Compound & Case & Theory & Remark & Result \\
\hline
Ru(C6H6)(tmm) adsorbed on Ru(0001) precovered with 7.5 NH per nm² & 1.59 nm² cell, tmm: trimethylenemethane & r2SCAN+rVV10//rev-vdW-DF2 & the same calculation in rev-vdW-DF2 missed its lab check on clean surfaces; the layer has a lower arrangement that the search missed & E_ad (negative = bound) -1.32 eV; ΔΔE_ads vs. clean surface (positive = weaker binding) 0.77 eV \\
hexafluorobutadiene adsorbed on hydroxylated monoclinic HfO2(001), with 7.6 bridging OH per nm² & molecular adsorption, coverage 0.95 nm⁻² & rev-vdW-DF2//r2SCAN+rVV10 & not checked against measurements; at best metastable, as a reacted form is lower in r2SCAN+rVV10 & energy of adsorption, negative when adsorption is favorable -0.37 eV \\